Computed values

Formula & System & Method & Remark & Shortest edge length of the pseudo-cubic unit cell [Å] & Intermediate axis length of the pseudocubic unit cell [Å] & Largest pseudocubic lattice parameter [Å] \\
\hline
monoclinic (P21/c) HfO2 with Gd on 12.5% of the cation sites, Si on 6.25% of the cation sites and compensating vacancies on 3.12% of the O sites & stress-free, one quasi-random Hf26Gd4Si2O62 cell & r2SCAN & not checked against measurements & 5.191 & 5.227 & 5.358 \\
antipolar Pbca Hf$_{0.5}$Zr$_{0.5}$O$_2$ co-doped with 6.25% Al and 3.12% Si on the cation sublattice and charge-compensated by 1.56% vacancies on the O sublattice & fully relaxed Zr$_{15}$Hf$_{14}$Al$_2$SiO$_{63}$ supercell, one special quasi-random structure & LDA & not checked against measurements & 4.963 & 5.002 & 5.137 \\
monoclinic (P21/c) HfO2 with Sn on 6.25% of the cation sites & clamped to the polar phase's (111) plane at 0% biaxial strain, in its own lowest orientation, one quasi-random Hf30Sn2O64 cell & r2SCAN & not checked against measurements & 5.055 & 5.174 & 5.412 \\
Mg-doped m-ZrO$_2$ (P21/c), 3.12 cat% Mg, with 1.56% compensating O vacancies & on a (001) polar-phase template at +2% epitaxial strain, in its own energetically favored orientation, one Zr$_{31}$MgO$_{63}$ quasirandom configuration & LDA & not checked against measurements & 5.108 & 5.115 & 5.307 \\
tetragonal P42/nmc ZrO$_2$ with Co substituting 6.25% of the cation sites and charge-compensating vacancies on 3.12% of the O sites & fully relaxed Zr$_{30}$Co$_2$O$_{62}$ supercell, one special quasi-random structure & HSE06 & not checked against measurements & 5.075 & 5.079 & 5.168 \\
Gd-doped antipolar orthorhombic Pbca ZrO$_2$ with 18.8% Gd on the cation sites and 4.69% charge-compensating O vacancies on the O sites & fully relaxed Zr$_{26}$Gd$_6$O$_{61}$ supercell, one special quasi-random structure & LDA & not checked against measurements; the antipolar phase is strongly distorted; a more distorted form of the stress-free antipolar phase is lower & 5.066 & 5.115 & 5.202 \\
tetragonal P42/nmc ZrO$_2$ with Sr substituting 3.12% of the cation sites and charge-compensating vacancies on 1.56% of the O sites & on a (001) polar-phase template at -2% epitaxial strain, in its own energetically favored orientation, one Zr$_{31}$SrO$_{63}$ quasirandom configuration & r2SCAN & not checked against measurements & 4.976 & 5.191 & 5.248 \\
monoclinic (P21/c) HfO2 with Ce on 6.25% of the cation sites & clamped to the polar phase's (111) plane at -2% biaxial strain, in its own lowest orientation, one quasi-random Hf30Ce2O64 cell & r2SCAN & not checked against measurements; the monoclinic phase is strongly distorted & 5.053 & 5.175 & 5.376 \\
monoclinic (P21/c) Hf0.5Zr0.5O2 with Al on 6.25% of the cation sites and W on 3.12% of the cation sites & stress-free, one quasi-random Zr15Hf14Al2WO64 cell & LDA & not checked against measurements & 5.043 & 5.115 & 5.232 \\
Ce-substituted Pbca ZrO$_2$ (antipolar orthorhombic), Ce/(all cations) = 6.25% & on a (001) polar-phase template at -2% epitaxial strain, in its own energetically favored orientation, one Zr$_{30}$Ce$_2$O$_{64}$ quasirandom configuration & PBEsol & not checked against measurements & 4.976 & 5.168 & 5.273 \\
tetragonal P42/nmc ZrO$_2$ with Tb substituting 6.25% of the cation sites and charge-compensating vacancies on 1.56% of the O sites & fully relaxed Zr$_{30}$Tb$_2$O$_{63}$ supercell, one special quasi-random structure & r²SCAN+rVV10 & not checked against measurements & 5.100 & 5.108 & 5.185 \\
Ba-doped antipolar orthorhombic Pbca HfO$_2$ with 9.38% Ba on the cation sites and 4.69% charge-compensating O vacancies on the O sites & fully relaxed Hf$_{29}$Ba$_3$O$_{61}$ supercell, one special quasi-random structure & PBEsol & not checked against measurements & 5.036 & 5.141 & 5.269 \\
Co-doped antipolar orthorhombic Pbca ZrO$_2$ with 9.38% Co on the cation sites and 4.69% charge-compensating O vacancies on the O sites & fully relaxed Zr$_{29}$Co$_3$O$_{61}$ supercell, one special quasi-random structure & r2SCAN & not checked against measurements & 5.060 & 5.115 & 5.214 \\
Te-doped tetragonal Hf$_{0.5}$Zr$_{0.5}$O$_2$ (P42/nmc) with 12.5% of the cation sites substituted & fully relaxed Hf$_{14}$Zr$_{14}$Te$_4$O$_{64}$ supercell, one special quasi-random structure & r2SCAN & not checked against measurements; the tetragonal cell is distorted, and is tetragonal only on average & 5.130 & 5.159 & 5.297 \\
ZrO$_2$ with the monoclinic P21/c structure and 6.25% cationic substitution by Ge & fully relaxed Zr$_{30}$Ge$_2$O$_{64}$ supercell, one special quasi-random structure & r2SCAN & not checked against measurements & 5.140 & 5.161 & 5.368 \\
non-polar orthorhombic (Pbcn) HfO2 with Al on 12.5% of the cation sites and Nb on 12.5% of the cation sites & stress-free, one quasi-random Hf24Al4Nb4O64 cell & LDA & not checked against measurements & 4.814 & 5.062 & 5.570 \\
(Gd, Ta) co-doped monoclinic ZrO$_2$ (P21/c) with 3.12% Gd and 3.12% Ta on the cation sites & fully relaxed Zr$_{30}$GdTaO$_{64}$ supercell, one special quasi-random structure & HSE06 & not checked against measurements & 5.157 & 5.202 & 5.331 \\
Pbcn-phase HfO$_2$ with Lu and Nb substituting 3.12% and 3.12% of the cations, respectively & fully relaxed Hf$_{30}$LuNbO$_{64}$ supercell, one special quasi-random structure & r2SCAN & not checked against measurements & 4.908 & 5.223 & 5.742 \\
HfO$_2$ in the polar orthorhombic Pca2_1 phase & epitaxial constraint: polar phase (111), biaxial strain +2%, orientation chosen by lowest energy for this phase & PBEsol & not checked against measurements & 5.059 & 5.073 & 5.277 \\
orthorhombic antipolar ZrO$_2$ (space group No. 61, Pbca) containing lutetium on 3.12% and tantalum on 3.12% of its cation sites & fully relaxed Zr$_{30}$LuTaO$_{64}$ supercell, one special quasi-random structure & r²SCAN+rVV10 & not checked against measurements & 5.032 & 5.084 & 5.259 \\
non-polar orthorhombic (Pbcn) HfO2 with Lu on 3.12% of the cation sites and Ta on 3.12% of the cation sites & stress-free, one quasi-random Hf30LuTaO64 cell & LDA & not checked against measurements & 4.882 & 5.151 & 5.649 \\
ZrO$_2$, tetragonal, S.G. P42/nmc, cation sites 6.25% Gd and 6.25% Nb & fully relaxed Zr$_{28}$Gd$_2$Nb$_2$O$_{64}$ supercell, one special quasi-random structure & LDA & not checked against measurements & 5.041 & 5.071 & 5.106 \\
antipolar orthorhombic (Pbca) ZrO2 with In on 12.5% of the cation sites and Ta on 12.5% of the cation sites & stress-free, one quasi-random Zr24In4Ta4O64 cell & r²SCAN+rVV10 & not checked against measurements & 5.017 & 5.075 & 5.242 \\
Hf$_{0.5}$Zr$_{0.5}$O$_2$ in the monoclinic P21/c phase & on a (011) polar-phase template at -2% epitaxial strain, in its own energetically favored orientation, one Hf$_{16}$Zr$_{16}$O$_{64}$ quasirandom configuration & PBEsol & not checked against measurements & 5.131 & 5.137 & 5.380 \\
monoclinic (P21/c) ZrO2 with La on 6.25% of the cation sites, compensating vacancies on 1.56% of the O sites and uncompensated vacancies on 3.12% of the O sites & stress-free, one quasi-random Zr30La2O61 cell & r2SCAN & not checked against measurements & 5.162 & 5.261 & 5.328 \\
Si-doped tetragonal HfO$_2$ (P42/nmc) with 6.25% of the cation sites substituted & on a (111) polar-phase template at +2% epitaxial strain, in its own energetically favored orientation, one Hf$_{30}$Si$_2$O$_{64}$ quasirandom configuration & PBEsol & not checked against measurements; the tetragonal cell is distorted, and is tetragonal only on average & 5.022 & 5.115 & 5.188 \\
Sr-substituted HfO$_2$ in the monoclinic P21/c structure (6.25% of cation sites, filled layer by layer in adjacent planes normal to the polar phase's c axis) with charge-balancing vacancies on 3.12% of the O sublattice & σ = 0, Hf$_{30}$Sr$_2$O$_{62}$ supercell & PBEsol & not checked against measurements & 5.142 & 5.189 & 5.283 \\
monoclinic (P21/c) HfO2 with uncompensated vacancies on 4.69% of the O sites & stress-free, Hf32O61 cell & LDA & not checked against measurements & 5.038 & 5.144 & 5.184 \\
antipolar orthorhombic (Pbca) HfO2 with La on 6.25% of the cation sites, Sc on 6.25% of the cation sites and compensating vacancies on 3.12% of the O sites & stress-free, one quasi-random Hf28La2Sc2O62 cell & LDA & not checked against measurements & 4.966 & 5.051 & 5.195 \\
antipolar orthorhombic (Pbca) HfO2 with Si on 12.5% of the cation sites, with the dopants filling adjacent cation planes in turn, normal to the polar phase's c axis & stress-free, Hf28Si4O64 cell & PBEsol & not checked against measurements & 4.989 & 5.005 & 5.189 \\
tetragonal (P42/nmc) Hf0.5Zr0.5O2 with Gd on 6.25% of the cation sites and compensating vacancies on 1.56% of the O sites & clamped to the polar phase's (111) plane at -2% biaxial strain, in its own lowest orientation, one quasi-random Hf15Zr15Gd2O63 cell & r2SCAN & not checked against measurements; the tetragonal cell is distorted, and is tetragonal only on average & 5.108 & 5.132 & 5.240 \\
tetragonal P42/nmc ZrO$_2$ with Nd substituting 12.5% of the cation sites and charge-compensating vacancies on 3.12% of the O sites & fully relaxed Zr$_{28}$Nd$_4$O$_{62}$ supercell, one special quasi-random structure & LDA & not checked against measurements & 5.092 & 5.096 & 5.116 \\